Calculated properties

We ran RPBE ΔSCF on r²SCAN+rVV10 geometries on a surface Mo atom (bonded to 10 Mo, and to O of the adsorbate; 0.1 Å above the adsorbate-free surface's top heavy atom; one of 2 alike) beside intact adsorbed BuPO3H2 on bare Mo(110) (coverage 0.65 per nm²) (remark: its lab check passed, but had no case like this) and found that its binding energy of the Mo 3d5/2 photoemission line (zero at the Fermi level, calibrated using one measured line) is 227.76 eV and its Mo 3d5/2 CLS relative to the substrate component is -0.14 eV.